Simulation summary

Compound & Space group & System & lab value & Theory & Result \\
\hline
CsCl-type CsI(110) surface & - & 16.5 Å slab & CsI (Pm-3m): electron affinity = 0.1 eV & HSE06@PBE & EA 1.37 eV \\
NbVC & P3m1, No. 156 & - & - & GGA-PBE & length of lattice vector a 3.029 angstrom; unit cell dimension c 4.757 angstrom; mass density 6.848 g/cm^3; nearest-neighbor distance averaged over all atoms 2.097 angstrom; minimum nearest-neighbour distance 2.057 angstrom \\